{"formula": "monoclinic HfO2", "case": "oxygen vacancy, O site with 3 Hf ligands, mean bond length 2.08 Å, net spin moment 1 μB when the charge is +1 and 0 μB when it is 0, metastable geometry at charge 0", "xc": "HSE", "remark": "such values missed their lab check", "emission linewidth at 0 K for electron capture by the +1 charge state [eV]": 0.46}